oxidation of the Si–H bond in the silicon cluster model SiH(SiH3)2–H by HO2⁻ in aqueous solution, without extra explicit H₂O, c(etchant) = 1 mol/L, stepwise oxidation route by DLPNO-CCSD(T)/CBS//B3LYP-D4 plus ωB97M-V/SMD solvation (remark: this method missed its lab check; in ωB97M-V/SMD it lies below a neighboring minimum, so is no barrier from that side; with so few waters the separated reactants lie too high, so the etchant seems too reactive) → G(TS1) − G(separated reactants) for Si–O formation at 25 °C 25.8 kJ mol⁻¹
GaN(10-10) slab with a single H adsorbed on every top-layer N and a single NH2 on every top-layer Ga, band of the antisymmetric N-H stretch of hydrogen-bonded NH2 bonded to Ga (one mode per cell) at the reacting site after the step N-H* + SiMe3(NMe2) → N-SiMe3* + HNMe2, computational cell 1.0 nm² in area by PBEsol (remark: not checked against measurements; another conformer than in r2SCAN+rVV10; the product may have lower forms) → absolute IR intensity A per cell (E-field perpendicular to the surface) 10 km/mol
ferroelectric orthorhombic zirconium oxide, chlorine interstitial by r2SCAN with HSE06 band edges (remark: a lower state may be missing; the guest may have taken a host atom's site; the carriers may be the host's own; a charge may not be stable; the host's gap may be too narrow; the carriers probably lie mostly on the host's atoms) → (2−/3−) triple acceptor level above the valence band 5.19 eV, (2−/3−) triple acceptor level below the conduction band 0.31 eV
C (Fd-3m), Pd on C's site, net spin 3 μB at charge -1 and 2 μB at charge -2 by DD-r2SCAN (remark: such values missed their lab check) → emission FWHM at 0 K for hole capture in charge state -2 0.18 eV
decomposition of SiH4* to SiH3* + H* over silicon-terminated tetragonal MoSi2(112) with preadsorbed fluorine (16.9 atoms/nm²), slab area 1.24 × 10⁻¹⁴ cm² per cell by RPBE//rev-vdW-DF2 (remark: not checked against measurements; the surface itself rearranges; the layer rearranges into a higher form than its reference, and a lower one may exist; the layer has a lower arrangement that the search missed; may include a further rebuilding of the surface) → energy change of the surface reaction, each species adsorbed on its own 1.04 eV
reaction Ti(N(CH3)2)2Cl2* → Ti(N(CH3)2)Cl2* + N(CH3)2* on Al-terminated γ-TiAl(110) precovered with 5.8 C2H5 per nm², slab area 1.37 × 10⁻¹⁴ cm² per cell by harmonic transition-state theory on r2SCAN+rVV10//rev-vdW-DF2 (remark: the same calculation in rev-vdW-DF2 missed its lab check on clean surfaces' barriers; the surface itself rearranges; the energy of spin polarization is rev-vdW-DF2's; the layer rearranges into a higher form than its reference, and a lower one may exist; may include a further rebuilding of the surface; only an estimate, as no saddle converged; the slab's lower magnetic state isn't used; may be too fast, as any rise to the separated fragments isn't counted) → log10 of the forward rate coefficient in s⁻¹ at 200 °C -23.5, log10 of the forward rate coefficient in s⁻¹ at 300 °C -17.5, log10 of the forward rate coefficient in s⁻¹ at 400 °C -13.3, log₁₀ of the reaction probability per gas-surface collision at 300 °C, without blocking by the layer -30.3
amorphous gallium zinc oxide with an atomic Ga:Zn ratio of 2:1, Ga atom (bonded to 4 O; 3.62 Å from the defect) at an O vacancy (charge +2; the missing O was bonded to 3 Ga; nearest metals Ga at 1.9 Å, Ga at 1.9 Å, Ga at 2.1 Å, Ga at 3.2 Å and Zn at 3.5 Å) by r2SCAN (remark: not checked against measurements; a learned potential made the glass; includes a lasting rearrangement of the glass; without the cell's charged background, about 0.2 eV higher per unit of positive charge; with the core hole its sign may differ) → Ga 1s XPS binding energy shift (initial-state approximation) referenced to the mean of all Ga sites in the defect-free film 0.58 eV, initial-state Ga 1s core-level shift (CLS) from the same atom's binding energy in the pristine structure 0.44 eV
hydroxylated monoclinic HfO2(-111), with 2.3 terminal OH and 2.3 bridging OH per nm², N atom (bonded to 2 C and Si, and to Hf of the surface) of intact adsorbed SiH3(NEt2), coverage 0.76 per nm² by r2SCAN ΔSCF on r2SCAN+rVV10 geometries (remark: not checked against measurements) → core-level N 1s binding-energy shift (relative to N bonded to 2 C and Si in gaseous SiH3(NEt2)) -0.95 eV, initial-state part of the N 1s shift (relative to N bonded to 2 C and Si in gaseous SiH3(NEt2)) 0.56 eV, final-state (screening) part of the N 1s shift (relative to N bonded to 2 C and Si in gaseous SiH3(NEt2)) -1.51 eV